[r2SCAN] orthorhombic Y2AgGe3 in Fmmm: ⟨V_Bader⟩(Y) = 16.7 Å^3, ⟨V_Bader⟩(Ag) = 22.8 Å^3, ⟨V_Bader⟩(Ge) = 23.5 Å^3
[r2SCAN] Hf2Nb4C3As3 in C2/c: ⟨V_Bader⟩(Hf) = 12.1 Å^3, ⟨V_Bader⟩(Nb) = 12.8 Å^3, ⟨V_Bader⟩(C) = 12.8 Å^3, ⟨V_Bader⟩(As) = 21.2 Å^3
[r2SCAN] Pb6(Te2O6)(TeO3)2Br4 in C2/m: ⟨V_Bader⟩(Pb) = 22.1 Å^3, ⟨V_Bader⟩(Te) = 19.8 Å^3, ⟨V_Bader⟩(Br) = 35.3 Å^3, ⟨V_Bader⟩(O) = 14.2 Å^3
[r2SCAN] Ba5PdAu2O in Cmc21: ⟨V_Bader⟩(Ba) = 32.1 Å^3, ⟨V_Bader⟩(Pd) = 41.6 Å^3, ⟨V_Bader⟩(Au) = 46.5 Å^3, ⟨V_Bader⟩(O) = 18.5 Å^3
[r2SCAN] rhombohedral Sc3Pd4 in R-3: ⟨V_Bader⟩(Sc) = 10.6 Å^3, ⟨V_Bader⟩(Pd) = 22.5 Å^3
[r2SCAN] Na3Cd2SbO6 in C2/m: ⟨V_Bader⟩(Na) = 8.2 Å^3, ⟨V_Bader⟩(Cd) = 14.6 Å^3, ⟨V_Bader⟩(Sb) = 9.2 Å^3, ⟨V_Bader⟩(O) = 14.6 Å^3
[r2SCAN] monoclinic MgIrGa3 in P21/m: ⟨V_Bader⟩(Mg) = 7.2 Å^3, ⟨V_Bader⟩(Ir) = 23.9 Å^3, ⟨V_Bader⟩(Ga) = 17.8 Å^3
[r²SCAN+rVV10] BaRh2Bi2 in Fddd: ⟨V_Bader⟩(Ba) = 27.8 Å^3, ⟨V_Bader⟩(Rh) = 22.4 Å^3, ⟨V_Bader⟩(Bi) = 29.2 Å^3
[r2SCAN] B19 TiAu martensite: ⟨V_Bader⟩(Ti) = 11.0 Å^3, ⟨V_Bader⟩(Au) = 22.7 Å^3
[r²SCAN+rVV10] Bi2Cu2InO4Se2 in I4/mmm: ⟨V_Bader⟩(Bi) = 19.8 Å^3, ⟨V_Bader⟩(Cu) = 12.6 Å^3, ⟨V_Bader⟩(In) = 11.7 Å^3, ⟨V_Bader⟩(O) = 12.5 Å^3, ⟨V_Bader⟩(Se) = 25.6 Å^3
[r²SCAN+rVV10] C15H15ClF3NO3S in P-1: ⟨V_Bader⟩(C) = 8.6 Å^3, ⟨V_Bader⟩(H) = 6.2 Å^3, ⟨V_Bader⟩(O) = 16.6 Å^3, ⟨V_Bader⟩(N) = 13.7 Å^3, ⟨V_Bader⟩(S) = 25.3 Å^3, ⟨V_Bader⟩(Cl) = 29.8 Å^3
[r2SCAN] Sr3PdPt8 in R-3m: ⟨V_Bader⟩(Sr) = 16.9 Å^3, ⟨V_Bader⟩(Pd) = 19.1 Å^3, ⟨V_Bader⟩(Pt) = 20.2 Å^3
[r2SCAN] cubic LuTl3 in Pm-3m: ⟨V_Bader⟩(Lu) = 17.8 Å^3, ⟨V_Bader⟩(Tl) = 28.5 Å^3
[r2SCAN] tetragonal MoBe12 in I4/mmm: ⟨V_Bader⟩(Mo) = 18.2 Å^3, ⟨V_Bader⟩(Be) = 3.8 Å^3
[r2SCAN] orthorhombic La3Zn9Al2 in Immm: ⟨V_Bader⟩(La) = 22.5 Å^3, ⟨V_Bader⟩(Zn) = 19.2 Å^3, ⟨V_Bader⟩(Al) = 16.6 Å^3
[r²SCAN+U] triclinic LaFeO2(O2) in P-1: ⟨V_Bader⟩(La) = 18.2 Å^3, ⟨V_Bader⟩(Fe) = 9.2 Å^3, ⟨V_Bader⟩(O) = 12.6 Å^3